r2SCAN-D4//PBE0-D3(BJ) predicts that the gas-phase reaction TaF5 + SiH4 → TaHF4 + SiH3F (remark: not checked against measurements) has a ΔrH(298 K) of 58.7 kJ mol⁻¹.